First-principles data

[LAK on r2SCAN geometries] amorphous In-Ga-Zn oxide (In:Ga:Zn = 2:1:1), O atom (bonded to 1 Ga and 2 Zn at 1.88 to 1.91 Å), defect-free, quenched sample 5 (remark: such values missed their lab check; a learned potential made the glass): ¹⁷O NMR quadrupolar coupling parameter C_Q = 4.48 MHz
[HSE06 on r2SCAN geometries] amorphous Ga-Zn oxide (Ga:Zn = 2:1), O atom (bonded to 2 Ga and 2 Zn; 3.19 Å from the defect) at an O vacancy (charge +2; the missing O was bonded to 1 Ga and 2 Zn; nearest metals Ga at 1.9 Å, Zn at 2.9 Å, Ga at 2.9 Å, Zn at 3.0 Å and Zn at 3.1 Å) (remark: such values missed their lab check; a learned potential made the glass): ¹⁷O NMR quadrupolar coupling parameter C_Q = -2.77 MHz
[r2SCAN with semicore states] amorphous InGaZnO_x (In/Ga/Zn molar ratio 1/3/6), O atom (bonded to 1 Ga and 3 Zn at 1.84 to 2.07 Å), defect-free, melt-quenched sample 3 (remark: such values missed their lab check; a learned potential made the glass): ¹⁷O NMR quadrupolar coupling parameter C_Q = -1.99 MHz
[LAK on r2SCAN geometries] a-InGaZnO₄ at a low density of 5.24 g/cm³, O atom (bonded to 2 In, 1 Ga and 1 Zn at 1.89 to 2.31 Å), defect-free, melt-quenched sample 7 (remark: such values missed their lab check; a learned potential made the glass; the sign means little, as η is near 1): ¹⁷O NMR quadrupolar coupling parameter C_Q = -1.92 MHz
[HSE06 on r2SCAN geometries] amorphous In-Ga-Zn oxide (In:Ga:Zn = 1:3:2), O atom (bonded to 1 In and 2 Ga; 2.87 Å from the defect) at an O vacancy holding two H (charge +2; as one H on metal and a hydroxyl; the missing O was bonded to 2 Ga and 1 Zn; nearest metals Ga at 1.7 Å, Zn at 1.9 Å, Ga at 2.5 Å, Ga at 3.1 Å and In at 3.5 Å) (remark: such values missed their lab check; a learned potential made the glass): ¹⁷O NMR quadrupolar coupling parameter C_Q = 6.03 MHz
[LAK on r2SCAN geometries] amorphous InGaZnO_x (In/Ga/Zn molar ratio 2/3/1), O atom (bonded to 1 In and 2 Ga; 2.37 Å from the defect) at an O vacancy (charge +2; the missing O was bonded to 1 In and 2 Ga; nearest metals In at 2.1 Å, Ga at 2.3 Å, Ga at 2.5 Å, Ga at 2.6 Å and Ga at 3.5 Å) (remark: such values missed their lab check; a learned potential made the glass): ¹⁷O NMR quadrupolar coupling parameter C_Q = 5.27 MHz
[LAK on r2SCAN geometries] amorphous InGaZnO_x (In/Ga/Zn molar ratio 1/4/1), O atom (bonded to 1 In and 3 Ga; 3.87 Å from the defect) at an O vacancy (charge +2; the missing O was bonded to 3 Ga; nearest metals Ga at 2.0 Å, Ga at 2.1 Å, Ga at 2.2 Å, Ga at 2.9 Å and Ga at 3.5 Å) (remark: such values missed their lab check; a learned potential made the glass; includes a lasting rearrangement of the glass; the sign means little, as η is near 1): ¹⁷O NMR quadrupolar coupling parameter C_Q = 1.99 MHz
[r2SCAN] In-Ga-O in the amorphous phase (In:Ga at. ratio 1:1), O atom (bonded to 3 In and 1 Ga; 3.04 Å from the defect) at interstitial H (charge -1; as H on metal; nearest metals In at 1.9 Å, In at 2.3 Å, In at 2.7 Å, In at 3.2 Å and Ga at 3.4 Å) (remark: such values missed their lab check; a learned potential made the glass; usually not the lowest form at this charge): ¹⁷O NMR quadrupolar coupling parameter C_Q = 1.50 MHz, η_Q = 0.86
[r2SCAN] amorphous InGaZnO_x (In/Ga/Zn molar ratio 3/2/1), O atom (bonded to 1 In and 2 Ga; 2.86 Å from the defect) at an O vacancy (charge 0; the missing O was bonded to 2 In and 1 Ga; nearest metals In at 1.8 Å, In at 2.3 Å, Ga at 2.6 Å, Ga at 3.0 Å and Ga at 3.3 Å) (remark: such values missed their lab check; a learned potential made the glass; it may ionize in a larger cell): ¹⁷O NMR quadrupolar coupling parameter C_Q = 5.79 MHz, η_Q = 0.29
[LAK on r2SCAN geometries] In-Zn-O in the amorphous phase (In:Zn at. ratio 1:3), O atom (bonded to 1 In and 3 Zn; 3.17 Å from the defect) at interstitial H (charge -1; as a hydroxyl; nearest metals In at 2.3 Å, Zn at 2.4 Å, Zn at 2.6 Å, In at 2.7 Å and Zn at 2.7 Å) (remark: such values missed their lab check; a learned potential made the glass; it may ionize in a larger cell; metals trap two of the electrons, and in HSE06 such forms are almost never as stable as charge +1): ¹⁷O NMR quadrupolar coupling parameter C_Q = 1.40 MHz
[HSE06 on r2SCAN geometries] In-Ga-O in the amorphous phase (In:Ga at. ratio 2:1), O atom (bonded to 4 In at 2.10 to 2.34 Å), defect-free, melt-quenched sample 1 (remark: such values missed their lab check; a learned potential made the glass): ¹⁷O NMR quadrupolar coupling parameter C_Q = -2.10 MHz
[LAK on r2SCAN geometries] amorphous InGaZnO_x (In/Ga/Zn molar ratio 5/1/3), O atom (bonded to 1 In and 2 Ga at 1.85 to 2.20 Å), defect-free, melt-quenched sample 2 (remark: such values missed their lab check; a learned potential made the glass): ¹⁷O NMR quadrupolar coupling parameter C_Q = 4.59 MHz